Calculated properties

Calculations on the gas-phase dissociation SiH3(nBu) → SiH3 + nBu with PBE0-D3(BJ)//ωB97X-D3(BJ) (remark: not checked against measurements) yield a dissociation energy at 0 K of 3.46 eV.
With B2GP-PLYP-D3(BJ)//ωB97X-D3(BJ), we obtain for the gas-phase dissociation Mo(NMe2)4 → Mo(NMe2)3 + NMe2 (remark: not checked against measurements) a dissociation energy at 0 K of 3.15 eV.
With ωB97M-V//ωB97X-D3(BJ), we obtain for the reaction InClBr2(g) → InClBr(g) + Br(g) (remark: not checked against measurements) a dissociation energy at 0 K of 3.11 eV.
Calculations on the unimolecular gas-phase decomposition of GaH(NH2)2 to GaH(NH2) + NH2 with CCSD(T)//ωB97X-D3(BJ) (remark: not checked against measurements) yield a dissociation energy at 0 K of 3.94 eV.
With ωB97M-V//ωB97X-D3(BJ), we obtain for the gas-phase dissociation MgH(NHMe) → Mg(NHMe) + H (remark: not checked against measurements) a dissociation energy at 0 K of 3.09 eV.
With PBE0-D3(BJ)//ωB97X-D3(BJ), we obtain for the gas-phase dissociation GeH3Ph → GeH2Ph + H (remark: not checked against measurements) a dissociation energy at 0 K of 3.37 eV.
With ωB97M-V//ωB97X-D3(BJ), we obtain for the unimolecular gas-phase decomposition of Ta(OH)4 to Ta(OH)3 + OH (remark: not checked against measurements) a dissociation energy at 0 K of 4.37 eV.
With CCSD(T)//ωB97X-D3(BJ), we obtain for the gas-phase dissociation SiMe2(NMe2) → SiMe2 + NMe2 (remark: not checked against measurements) a dissociation energy at 0 K of 2.92 eV.